Simulation summary

## alpha-alumina, vacancy–Hf complex (VAl–HfAl), charge -1, spin 1/2, about C1 symmetry, nucleus: Al with 6 O at 1.85 to 1.94 Å, 1.89 Å from the atom with the most spin
PBEsol on HSE06 geometries results
remark: the isotropic part lacks core polarization
isotropic ²⁷Al HFCC: -15.1 MHz
b(²⁷Al) = (A∥ − A_iso)/2: 0.74 MHz

## wurtzite AlN in P63mc, B on Al's site next to Zr on Al's site, charge 0, spin 1/2, about C1 symmetry, nucleus: Al with 4 N at 1.85 to 1.90 Å, 3.25 Å from the atom with the most spin
HSE06 results
remark: the isotropic part lacks core polarization
isotropic ²⁷Al HFCC: 31.5 MHz
b(²⁷Al) = (A∥ − A_iso)/2: 1.82 MHz